First-principles data

indium gallium sulfide (InGaS3) [P63/mmc]; r2SCAN+D3(BJ); E_form -0.72 eV/atom
half-Heusler HfPtGe [F-43m], pressure: 5 GPa; ωB97X; calculated smallest valence-to-conduction band gap at the same k-point 6.614 eV
strontium calcium magnesium selenide (SrCaMgSe3) [C2/c]; PET-OMat-S (machine-learned potential) (remark: without LO-TO splitting); top zone-centre optical mode 239 1/cm
In3BN3P [P3m1], -1% isotropic strain within the (11-20) plane; DFT (r2SCAN); volume 14.6 Å³ per atom